ScAg$_{3}$GaBi$_{3}$ intermetallic [Pmm2]
functional: r2SCAN+rVV10
mass per unit volume: 9.57 g/cm3
decomposition energy ΔE$_{d}$ (compound minus competing phases): 140 meV atom⁻¹
cohesive energy: 3.14 eV per atom
electronic DOS g(E$_{F}$): 0.41 per eV per atom

Ru$_{2}$VO$_{5}$ (ruthenium vanadium oxide) [P1]
functional: r2SCAN+U
formation energy per atom: -1.57 eV per atom

Al$_{2}$O$_{3}$ (aluminum oxide) [P$\bar{1}$]
functional: DFT-r2SCAN
magnetization M: 0.00 μ_B/atom

CoSi$_{2}$P$_{3}$ [Imm2], double counting: fixed, bands: pbesol, kelvin: 600
functional: PBEsol+DMFT at 600 K with a fixed double counting, paramagnetic
DMFT spectral gap in the paramagnetic state: 0.0 eV
DMFT quasiparticle mass enhancement m*/m$_{b}$: 1.40
DMFT Sommerfeld coefficient per mole of formula units: 9.9 mJ/(mol K²)
largest PM-state long-lived site magnetic moment along one axis calculated with DMFT: 0.35 μ_B
highest DMFT-calculated instantaneous local moment along the quantization axis: 1.38 μ_B

Ru$_{2}$P$_{2}$Se [C2/m]
functional: r2SCAN+rVV10
average volume per atom: 15.5 Å³ per atom

CoNb$_{8}$Si$_{2}$Te$_{8}$ [Pccm]
functional: r2SCAN+rVV10
formation energy per atom: -0.63 eV per atom

Zn$_{2}$Ru$_{2}$O$_{5}$ (zinc ruthenium oxide) [Pca2$_{1}$]
functional: DFT-r2SCAN
calculated energy gap: 0.25 eV

Ba3PbSe4 [Pm-3m]
functional: DFT-HSE06
calculated direct gap E$_{g}$^dir: 2.09 eV
calculated band gap with SOC: 0.95 eV

Ba$_{6}$Tc$_{5}$O$_{18}$ (barium technetium oxide) [R$\bar{3}$m], (0001) surface
functional: DFT-PBEsol
E$_{vac}$ − E$_{F}$: 2.99 eV

YPSe$_{3}$ [Pc]
functional: r2SCAN+rVV10
calculated direct gap E$_{g}$^dir: 1.22 eV

BaB$_{3}$C$_{2}$N (001) [C2]
functional: DFT-r2SCAN
remark: may be polar
surface energy per unit area: 1.14 J/m^2

NaRuAlH6 [F-43m]
functional: DFT-HSE06
calculated energy gap: 1.91 eV